Computed values

When an In atom (bonded to 6 O at 2.06 to 2.64 Å) in non-crystalline In-Ga oxide of metal composition In:Ga = 2:1 (no defects, quench #7) is calculated with r2SCAN (remark: such values missed their lab check, which had only other elements; a learned potential made the glass), the ¹¹⁵In C_Q is 238 MHz and the quadrupolar asymmetry parameter ηQ is 0.59.